{"formula": "aqueous Ta-O scission with H2SO4 as the etching species (TaO(OH)2-OTaO(OH)2 cluster for Ta2O5)", "case": "3 extra explicit H2O, [preassociated etchant] = 1 M, via initial coordination of the entering group to the metal", "xc": "B3LYP-D4/C-PCM", "remark": "this method missed its lab check; the metal has fewer neighbors than in many solids, so may react far more easily than its film; the metal may hold too few waters; ωB97M-V's barriers on metals are below measured ones; forms with a further bridge, which can be much lower, were left out", "G(top) − G(bottom) at 25 °C for the two points that set the ωB97M-V barrier [kJ/mol]": 60.9}